First-principles data

HSE06 (relaxed in HSE06) run on interstitial H in non-crystalline In-Ge oxide of metal ratio In:Ge = 5:1 (remark: a learned potential made the glass; not checked against measurements; the RPA puts such levels lower in energy; some of its traps are shallow in r2SCAN, and may ionise in a larger cell) finished: inter-sample standard deviation of the +1/-1 thermodynamic charge transition level, between the lowest-energy sites of each charge state = 0.18 eV
HISS run on interstitial H in amorphous In-Ga-Sn-Zn oxide (In:Ga:Sn:Zn = 2:1:1:2) (remark: a learned potential made the glass; not checked against measurements; some of its traps are shallow in r2SCAN, and may ionise in a larger cell) finished: inter-sample standard deviation of the +1/-1 thermodynamic charge transition level, between the lowest-energy sites of each charge state = 0.23 eV